Simulation summary

Crystal, Symmetry, System, Method, Remark, Result
cubic cobalt disilicide, Fm-3m, "freestanding (100) thin film (t = 1.24 nm), thickness 9 atomic layers, two Si-terminated surfaces, plus an ordered top-side H adlayer, areal density 7.1 at./nm², T = 300 K, I ∥ [011], resolved by atomic-sphere weights", DFT (r2SCAN), -, "ballistic conductance projected onto layer 6 from the top (Co), normalised to the total 15.1 %; ballistic conductance projected onto layer 7 from the top (Si), normalised to the total 4.1 %; ballistic conductance projected onto layer 8 from the top (Co), normalised to the total 21.1 %; ballistic conductance projected onto layer 9 from the top (Si), normalised to the total 10.6 %"
cubic cobalt monosilicide, P2₁3, "freestanding (100) thin film (t = 0.66 nm), 12 atomic layers, Co/Si termination on both surfaces, each cut 0.87 Å above the next Co/Si layer, ordered F adlayer on the top surface at 5.2 atoms/nm², T = 300 K, transport along the higher-conductance in-plane <100> direction, projected onto atomic spheres", DFT (r2SCAN), "magnetic here, unlike the bulk, perhaps spuriously; functionals differ widely on its moments", "ballistic conductance projected onto layer 6 from the top (Si), normalised to the total 1.0 %; ballistic conductance projected onto layer 7 from the top (Si), normalised to the total 1.1 %; ballistic conductance projected onto layer 8 from the top (Co), normalised to the total 10.4 %; ballistic conductance projected onto layer 9 from the top (Co), normalised to the total 19.0 %; ballistic conductance projected onto layer 10 from the top (Si), normalised to the total 3.3 %; ballistic conductance projected onto layer 11 from the top (Si), normalised to the total 2.2 %"
cubic iridium, Fm-3m, "freestanding (111) thin film (t = 4 nm), 18 monolayers, 300 K, transport along [10-1], projected onto atomic spheres", DFT (r2SCAN), a lower magnetic state may have been missed, "proportion of the total ballistic conductance G_bal in atomic plane 1, counting from the top 7.0 %; proportion of the total ballistic conductance G_bal in atomic plane 2, counting from the top 5.9 %; proportion of the total ballistic conductance G_bal in atomic plane 3, counting from the top 5.1 %; proportion of the total ballistic conductance G_bal in atomic plane 4, counting from the top 5.1 %; proportion of the total ballistic conductance G_bal in atomic plane 5, counting from the top 5.4 %; proportion of the total ballistic conductance G_bal in atomic plane 6, counting from the top 5.5 %"
cubic nickel disilicide, Fm-3m, "freestanding (100) thin film (t = 2.87 nm), 21 atomic layers, Si-terminated on both sides, T = 300 K, transport along [011], projected onto atomic spheres", DFT (r2SCAN), -, "ballistic conductance projected onto layer 1 from the top (Si), normalised to the total 8.6 %; ballistic conductance projected onto layer 2 from the top (Ni), normalised to the total 7.3 %; ballistic conductance projected onto layer 3 from the top (Si), normalised to the total 2.8 %; ballistic conductance projected onto layer 4 from the top (Ni), normalised to the total 5.2 %; ballistic conductance projected onto layer 5 from the top (Si), normalised to the total 2.7 %; ballistic conductance projected onto layer 6 from the top (Ni), normalised to the total 4.8 %"
hexagonal molybdenum monophosphide, P-6m2, "freestanding (0001) thin film (t = 0.48 nm), 3 atomic layers, Mo-terminated on both sides, T = 300 K, transport along [11-20], projected onto atomic spheres", DFT (r2SCAN), -, "ballistic conductance projected onto layer 1 from the top (Mo), normalised to the total 48.9 %; ballistic conductance projected onto layer 2 from the top (P), normalised to the total 2.2 %"
cubic ruthenium monoaluminide, Pm-3m, "freestanding (110) thin film (t = 2.95 nm), 14 layers of atoms, upper face decorated with ordered oxygen adatoms (7.9 nm⁻²), J ∥ [001], T = 300 K, decomposed by projected weight in spheres around the atoms", DFT (r2SCAN), "magnetic here, unlike the bulk, perhaps spuriously; functionals differ widely on its moments", "proportion of the total ballistic conductance G_bal in the oxygen adlayer 0.4 %; G_layer/G_total (ballistic, layer 1 from the top, Al/Ru) 6.7 %; G_layer/G_total (ballistic, layer 2 from the top, Al/Ru) 6.9 %; G_layer/G_total (ballistic, layer 3 from the top, Al/Ru) 5.6 %; G_layer/G_total (ballistic, layer 4 from the top, Al/Ru) 7.5 %; G_layer/G_total (ballistic, layer 5 from the top, Al/Ru) 7.4 %"
cubic molybdenum, Im-3m, "free-standing wire, 1.04 nm across and running along [110],, 24 atoms/cell, 300 K, I ∥ wire axis, site-projected within atomic spheres", DFT (r2SCAN), "magnetic here, unlike the bulk, perhaps spuriously", ballistic conductance fraction at undercoordinated sites 81.0 %
cubic copper, Fm-3m, "freestanding (100) thin film (t = 5.01 nm), 28 monolayers, 300 K, transport along [011], projected onto atomic spheres", DFT (r2SCAN), -, "proportion of the total ballistic conductance G_bal in atomic plane 13, counting from the top 3.6 %; proportion of the total ballistic conductance G_bal in atomic plane 14, counting from the top 3.6 %"
tetragonal niobium monoarsenide, I4₁md, "freestanding (001) thin film (t = 1.18 nm), 8 at. layers, dissimilar faces, top Nb-term. with ordered H(ads), 8.3 at./nm², T = 300 K, I ∥ lower-conductance in-plane <100>, atomic-sphere-projected", DFT (r2SCAN), "magnetic here, unlike the bulk, perhaps spuriously; functionals differ widely on its moments", "ballistic conductance projected onto layer 6 from the top (As), normalised to the total 2.6 %; ballistic conductance projected onto layer 7 from the top (Nb), normalised to the total 16.5 %; ballistic conductance projected onto layer 8 from the top (As), normalised to the total 15.6 %"